trigonal K2PtC2 in No. 164 by DFT (r2SCAN) => net spin moment 0.00 Bohr magnetons per atom
tetragonal Th2N2Te in No. 139 by r²SCAN+rVV10 => net spin moment 0.00 Bohr magnetons per atom